formula	case	theory	remark	infrared intensity per cell for polarization perpendicular to the surface [km/mol]
α-cristobalite SiO2(101) with 4.9 single silanols per nm²	band of the rock of CH3 bonded to C (mixed with the O-C stretch of CH2 bonded to C and O; C-C stretch of CH3 bonded to C; the 2nd highest in wavenumber of 3 such; one mode per cell) at the reacting site after the step O-H* + Hf(OEt)4 → O-Hf(OEt)3* + EtOH, 1.6 nm² cell	r²SCAN+rVV10	not checked against measurements; the product may have lower forms	14